Computed values

ordered Ba$_{0.5}$Sr$_{0.5}$TiO$_3$ (space group P4/mmm), (110) face by r2SCAN → surface energy 1.25 J/m²
Ag1 Cd2 In1 Se4 (space group I$\bar{4}$2m), (101) face by r2SCAN+rVV10 → surface energy 0.51 J/m²